Simulation summary

## In7GaAs4Bi4 (No. 6)
r2SCAN results
volume: 32.5 Å³/atom

## TaMnCoAl (F-43m)
PET-OMat-S+D3(BJ) (machine-learned potential) results
shear modulus (Hill average): 136.0 GPa
Young's modulus (Hill average): 338.8 GPa
elastic constant C11: 405.9 GPa
elastic constant C12: 129.8 GPa
elastic constant C44: 134.7 GPa
Poisson's ratio (Hill average): 0.245

## NaCuBrI (No. 156)
PBEsol results
energy of formation: -0.88 eV/atom

## C2Si3 (Imma), at 1.5 GPa
HSE06 results
remark: doubtful
density of states within about 0.2 eV of the Fermi level: 0.110 states/eV per atom

## Sb2Ga2PAs3 (No. 216)
r2SCAN results
energy of formation: 0.14 eV/atom

## Pb2ZnS3 (Immm)
r2SCAN results
mean electron mass: 0.25 m_e

## Zr4TiMg5 (No. 123)
PBEsol results
reflectance at 589 nm: 68.40 %
refractive index at 589 nm: 2.695
extinction coefficient at 589 nm: 4.523
refractive index at 193 nm: 1.817
extinction coefficient at 193 nm: 1.987

## ytterbium(II) bromide (No. 58)
HSE06 results
bulk modulus: 20 GPa